{"compound": "Ru2Ge3", "space_group": "P-4c2", "method": "PW91", "electron effective mass [m_e]": 1.96}
{"compound": "TiZr2GeO8", "space_group": "Cm", "method": "r2SCAN", "electron effective mass [m_e]": 1.59}
{"compound": "gold(I) chloride", "system": "ultrathin sheet, on the lattice of AuBr", "method": "LDA", "electron effective mass [m_e]": 2.87}
{"compound": "ruthenium tetroxide", "space_group": "C2/c", "system": "-0.75% biaxial strain in the (100) plane", "method": "LDA", "electron effective mass [m_e]": 2.47}